According to HSE06 on r2SCAN+rVV10 geometries, a (110) superlattice of perovskite BaTiO3 and CaTiO3 (1 and 1 cation planes in turn, stress-free) (remark: not checked against measurements; functionals give different forms of the perovskite cell) has a formation energy relative to 0.5 perovskite BaTiO3 + 0.5 perovskite CaTiO3 of 122.0 meV per formula unit.